Simulation summary

| formula | symmetry | case | theory | result |
|---|---|---|---|---|
| AuMg5Y6 | Cmmm | - | DFT-r2SCAN | formation energy per atom -0.23 eV per atom |
| Y2CoRhZn | Imm2 | - | DFT-r2SCAN | V_zz(Rh) -8.36 ×10²¹ V/m²; asymmetry parameter of the electric field gradient at Rh 0.86; V_zz(Zn) 7.40 ×10²¹ V/m²; asymmetry parameter of the electric field gradient at Zn 0.60; magnitude of C_Q(Zn) 21.8 MHz; highest Zn NQR frequency 6.17 MHz |
| Cu3LiMnS4 | P-43m | - | DFT-r2SCAN | net magnetization 0.33 Bohr magnetons per atom |
| Co3CrMn4 | P4/mmm | - | DFT-r2SCAN | L* (CIELAB colour) 76; CIELAB a* 0.00; CIELAB yellow-blue coordinate b* -2; CIELAB chroma C* 2 |
| Y3Mg2Pd2CuAl | Amm2 | - | DFT-r2SCAN | density of electronic states at ε_F 0.66 per eV per atom |
| Ti4TaNi5Sn5 | R3m | - | DFT-r2SCAN | average partial charge on titanium by Bader partitioning 1.39 e; average partial charge on tantalum by Bader partitioning 1.21 e; average partial charge on nickel by Bader partitioning -1.13 e; average partial charge on tin by Bader partitioning -0.22 e |
| Ba2MgAu3 | Fmmm | - | DFT-r2SCAN | formation energy per atom -0.67 eV per atom |
| LiZn13 | Fm-3c | - | DFT-r2SCAN | formation energy per atom -0.07 eV per atom |
| CsEu2RbSb2 | P4mm | Eu-151 Moessbauer spectrometry | r2SCAN+rVV10 | Eu Mössbauer shift δ (w.r.t. EuF3) -9.5 mm/s; eQV_zz(Eu) 7.02 mm/s; V_zz(Eu) 5.58 ×10²¹ V/m²; asymmetry parameter of the electric field gradient at Eu 0.07 |
| CdF16H4Sb2 | P-1 | - | r2SCAN+rVV10 | DOS effective mass m_d* of the conduction band 0.76 m0; effective density of states in the conduction band at 300 K 1.7e+19 cm⁻³; ΔE to next CB 1.10 eV; hole mass 8.3 m0; effective hole mass for density of states calculations 9.1 m0; VB effective density of states at 300 K 6.9e+20 cm⁻³ |
| Au2BaCaIn2 | P-3m1 | - | DFT-r2SCAN | product of resistivity and electron mean free path along the least favourable axis 37.5 ×10⁻¹⁶ Ω m² |
| beta-O8Pb3V2 | - | - | r2SCAN shifted to the HSE06 gap | photon energy at which the direct absorption coefficient reaches 1 μm⁻¹ 4.18 eV; theoretical absorption onset relative to the band gap 0.03 eV; photon energy at which the direct absorption coefficient reaches 10 μm⁻¹ 4.31 eV; linear absorption coefficient (direct transitions, 589 nm) 0.00 per μm; photovoltaic efficiency limit of a 0.5 μm film from direct optical transitions 0.0 % |